solid Y(C17H29)2(BH4) (C17H29 has SMILES CC(C)(C)c1cc(C(C)(C)C)[c-](C(C)(C)C)c1), hypothetical molecular crystal isostructural with its thulium counterpart, space group C2/c, 2 formula units per primitive cell / rev-vdW-DF2 / mean distance between bonded yttrium and carbon atoms 2.681 Å / mean distance between bonded yttrium and boron atoms 2.660 Å / shortest intermolecular d(H···H) 2.03 Å / shortest B···H contact between neighbouring molecules 2.81 Å / shortest C···H contact between neighbouring molecules 2.97 Å